1. BeAg2SiTe4 (space group I-42m): MACE-MPA-0 (machine-learned potential) elastic stiffness constant C44 17.05 GPa, Poisson's ratio (Voigt–Reuss–Hill average) 0.351, polycrystalline longitudinal elastic wave velocity vl 3.340 km s⁻¹, speed of sound (shear waves, polycrystal) 1.601 km s⁻¹, elastic Debye temperature θD 174.7 K
2. HfMoSi2C4 (space group P3m1): MACE-MPA-0 (machine-learned potential) (remark: doubtful: it relaxed to a cell whose proportions differ from the given one's by over 8%) elastic stiffness constant C44 40.05 GPa, Poisson's ratio (Voigt–Reuss–Hill average) 0.359
3. Ni5CuP (space group P4/mmm): SevenNet-l3i5 (machine-learned potential) elastic stiffness constant C44 81.40 GPa, Poisson's ratio (Voigt–Reuss–Hill average) 0.347, polycrystalline longitudinal elastic wave velocity vl 5.733 km s⁻¹, speed of sound (shear waves, polycrystal) 2.772 km s⁻¹, elastic Debye temperature θD 412.2 K
4. HgPbSTe (space group R3m): SevenNet-0 (machine-learned potential) elastic stiffness constant C44 2.22 GPa, Poisson's ratio (Voigt–Reuss–Hill average) 0.404
5. Sr6CSeCl6 (space group P4/mmm), in the unit cell of Sr6CTeCl6: SevenNet-0 (machine-learned potential) elastic stiffness constant C44 11.10 GPa, Poisson's ratio (Voigt–Reuss–Hill average) 0.267, polycrystalline longitudinal elastic wave velocity vl 4.130 km s⁻¹, speed of sound (shear waves, polycrystal) 2.330 km s⁻¹, elastic Debye temperature θD 244.1 K
6. Pb2AlNbO6 (space group Fm-3m), in the unit cell of Ba2AlNbO6: DFT (r2SCAN) elastic stiffness constant C44 107.1 GPa, Poisson's ratio (Voigt–Reuss–Hill average) 0.269, polycrystalline longitudinal elastic wave velocity vl 5.634 km s⁻¹, speed of sound (shear waves, polycrystal) 3.167 km s⁻¹, elastic Debye temperature θD 450.0 K
7. CoPd3Ni4 (space group I4/mmm): EAM (force field) elastic stiffness constant C44 80.33 GPa, Poisson's ratio (Voigt–Reuss–Hill average) 0.348, polycrystalline longitudinal elastic wave velocity vl 4.714 km s⁻¹, speed of sound (shear waves, polycrystal) 2.274 km s⁻¹, elastic Debye temperature θD 326.7 K
8. BaAgAl3 (space group I4mm): PET-OMat-S (machine-learned potential) elastic stiffness constant C44 38.70 GPa, Poisson's ratio (Voigt–Reuss–Hill average) 0.266, polycrystalline longitudinal elastic wave velocity vl 4.362 km s⁻¹, speed of sound (shear waves, polycrystal) 2.462 km s⁻¹, elastic Debye temperature θD 283.3 K
9. NiAg6Al (space group P4/mmm): EAM (force field) elastic stiffness constant C44 51.39 GPa, Poisson's ratio (Voigt–Reuss–Hill average) 0.351
10. PdGe4 (space group P3121): PET-OMat-S (machine-learned potential) elastic stiffness constant C44 25.09 GPa, Poisson's ratio (Voigt–Reuss–Hill average) 0.379, polycrystalline longitudinal elastic wave velocity vl 3.886 km s⁻¹, speed of sound (shear waves, polycrystal) 1.717 km s⁻¹, elastic Debye temperature θD 216.1 K
11. WRu3CoSi5 (space group P4mm): PET-OMat-S (machine-learned potential) elastic stiffness constant C44 83.25 GPa, Poisson's ratio (Voigt–Reuss–Hill average) 0.333, polycrystalline longitudinal elastic wave velocity vl 6.171 km s⁻¹, speed of sound (shear waves, polycrystal) 3.091 km s⁻¹, elastic Debye temperature θD 443.3 K
12. CoCu15 (space group P-6m2): SevenNet-0 (machine-learned potential) elastic stiffness constant C44 38.54 GPa, Poisson's ratio (Voigt–Reuss–Hill average) 0.368, polycrystalline longitudinal elastic wave velocity vl 4.713 km s⁻¹, speed of sound (shear waves, polycrystal) 2.156 km s⁻¹, elastic Debye temperature θD 317.7 K
13. ScInSe2 (space group P-3m1): DFT (r2SCAN) elastic stiffness constant C44 15.26 GPa, Poisson's ratio (Voigt–Reuss–Hill average) 0.291, polycrystalline longitudinal elastic wave velocity vl 3.777 km s⁻¹, speed of sound (shear waves, polycrystal) 2.049 km s⁻¹, elastic Debye temperature θD 229.9 K
14. ordered Cd0.4Hg0.6Te (space group I-4m2): PET-OMat-S+D3(BJ) (machine-learned potential) elastic stiffness constant C44 18.03 GPa, Poisson's ratio (Voigt–Reuss–Hill average) 0.364, polycrystalline longitudinal elastic wave velocity vl 2.813 km s⁻¹, speed of sound (shear waves, polycrystal) 1.302 km s⁻¹, elastic Debye temperature θD 133.5 K
15. AgInSe2 (space group P42/m): SevenNet-0 (machine-learned potential) elastic stiffness constant C44 0.46 GPa, Poisson's ratio (Voigt–Reuss–Hill average) 0.316
16. ZrFeRhTl (space group F-43m): DFT (r2SCAN) elastic stiffness constant C44 93.68 GPa, Poisson's ratio (Voigt–Reuss–Hill average) 0.301, polycrystalline longitudinal elastic wave velocity vl 4.945 km s⁻¹, speed of sound (shear waves, polycrystal) 2.640 km s⁻¹, elastic Debye temperature θD 345.5 K
17. Mn3Fe2Co2 (space group R3m): MEAM (force field) elastic stiffness constant C44 44.78 GPa, Poisson's ratio (Voigt–Reuss–Hill average) 0.355, polycrystalline longitudinal elastic wave velocity vl 5.496 km s⁻¹, speed of sound (shear waves, polycrystal) 2.607 km s⁻¹, elastic Debye temperature θD 384.2 K
18. Tl2IrBr5 (space group P4/mmm): MACE-MPA-0 (machine-learned potential) elastic stiffness constant C44 2.22 GPa, Poisson's ratio (Voigt–Reuss–Hill average) 0.320, polycrystalline longitudinal elastic wave velocity vl 1.782 km s⁻¹, speed of sound (shear waves, polycrystal) 0.916 km s⁻¹, elastic Debye temperature θD 93.13 K
19. Cd2NiO3 (space group P-3m1): SevenNet-l3i5 (machine-learned potential) elastic stiffness constant C44 44.94 GPa, Poisson's ratio (Voigt–Reuss–Hill average) 0.369, polycrystalline longitudinal elastic wave velocity vl 5.429 km s⁻¹, speed of sound (shear waves, polycrystal) 2.470 km s⁻¹, elastic Debye temperature θD 360.6 K
20. Mo4AlGeC2 (space group P-6m2), in the unit cell of Nb4AlGeC2: PET-OMat-S (machine-learned potential) elastic stiffness constant C44 59.04 GPa, Poisson's ratio (Voigt–Reuss–Hill average) 0.295, polycrystalline longitudinal elastic wave velocity vl 5.023 km s⁻¹, speed of sound (shear waves, polycrystal) 2.711 km s⁻¹, elastic Debye temperature θD 367.6 K
21. ordered In0.8Ga0.2Sb (space group I-4): PET-OMat-S (machine-learned potential) elastic stiffness constant C44 25.61 GPa, Poisson's ratio (Voigt–Reuss–Hill average) 0.289, empirical Vickers hardness estimate 2.807 GPa, polycrystalline longitudinal elastic wave velocity vl 3.412 km s⁻¹, speed of sound (shear waves, polycrystal) 1.860 km s⁻¹, elastic Debye temperature θD 188.5 K
22. In2Al3As4Bi (space group I-4m2): PET-MAD-S 1.6 (machine-learned potential) elastic stiffness constant C44 40.02 GPa, Poisson's ratio (Voigt–Reuss–Hill average) 0.282, polycrystalline longitudinal elastic wave velocity vl 4.376 km s⁻¹, speed of sound (shear waves, polycrystal) 2.410 km s⁻¹, elastic Debye temperature θD 267.2 K
23. HfMnAg (space group I4mm): MACE-MPA-0 (machine-learned potential) (remark: doubtful: it relaxed to a cell whose proportions differ from the given one's by over 8%) elastic stiffness constant C44 65.07 GPa, Poisson's ratio (Voigt–Reuss–Hill average) 0.317, polycrystalline longitudinal elastic wave velocity vl 3.798 km s⁻¹, speed of sound (shear waves, polycrystal) 1.966 km s⁻¹, elastic Debye temperature θD 251.6 K
24. Ta5WCo4 (space group P4/mmm): EAM (force field) elastic stiffness constant C44 86.56 GPa, Poisson's ratio (Voigt–Reuss–Hill average) 0.380, polycrystalline longitudinal elastic wave velocity vl 3.961 km s⁻¹, speed of sound (shear waves, polycrystal) 1.745 km s⁻¹, elastic Debye temperature θD 239.0 K